When the reaction N-H* + Ru(C6H6)(chd) → N-Ru(C6H6)(chd·H)* (Ru(C6H6)(chd) = (benzene)(1,3-cyclohexadiene)ruthenium) at a full inhibitor layer of acetylacetone (enol) (bound by Hacac + NH2* → C5H7O2* + NH3; 3.4 per nm²), less one molecule per cell, on a-Si$_3$N$_4$ with 4.3 NH$_2$/nm² and 4.3 NH/nm² (1.16 nm² supercell) is calculated with r2SCAN+rVV10 (remark: not checked against measurements; a spectator ligand has slipped on or left its metal; its edge-sharing tetrahedra may be unusually reactive; one patch of a glass that a learned potential made; the slab has a lower form), the reaction energy (from the separated reactants to the adsorbed products) is 1.24 eV.
When the reaction cyclo[CH(SiH2)CHCHCHCH]* → cyclo[CH(SiH)CHCHCHCH]* + H* on Si-terminated PtSi(011) (axes b < a < c) is calculated with optB88-vdW//rev-vdW-DF2 (remark: not checked against measurements), the reaction energy (each species adsorbed separately) is -0.18 eV.
We ran rev-vdW-DF2 on the reaction Ti(NH3)Cp2* → TiCp2* + NH3* on N/Ti-terminated TiN(100) (remark: this method puts whole depositions too far uphill) and found that its reaction energy (each species adsorbed separately) is -0.14 eV.
When the reaction O-H* + Hf(MeCp)2Me(OMe) → O-Hf(MeCp)2Me* + MeOH (Hf(MeCp)2Me(OMe) = methoxo(methyl)bis(methylcyclopentadienyl)hafnium) at a full inhibitor layer of acetylacetone (enol) (bound by Hacac + OH* → C5H7O2* + H2O; 3.3 per nm²), less one molecule per cell, on a-HfO$_2$ (6.7 OH/nm²) (1.19 nm² supercell) is calculated with rev-vdW-DF2//r2SCAN+rVV10 (remark: not checked against measurements; a spectator ligand has slipped on or left its metal; a surface atom is drawn up, over an unknown barrier; one patch of a glass that a learned potential made), the reaction energy (from the separated reactants to the adsorbed products) is 1.20 eV.